First-principles data

transition-state theory on optB88-vdW//r²SCAN+rVV10 (no better than guessing on published processes) gives the initial uptake of TaCl5 after the inhibitor aniline (100 Pa; a layer with a one-molecule gap in each cell wherever it stays) on bare Mo(110) versus amorphous SiO2 with 4.1 OH per nm² (precursor at 10 Pa) (remark: r2SCAN+rVV10 missed its lab check on sticking probabilities; first steps on ideal surfaces, not a film's selectivity; one patch of a glass that a learned potential made; the slab has a lower form; this approach missed its lab check on selectivity; uptake on Mo(110) may be too high) a log10(R_Mo(110)/R_SiO$_{2}$) for uptake at 250 °C of 0.0, a log10(R_Mo(110)/R_SiO$_{2}$) for uptake at 400 °C of 0.1 and a log10(R_Mo(110)/R_SiO$_{2}$) for uptake at 550 °C of 0.2.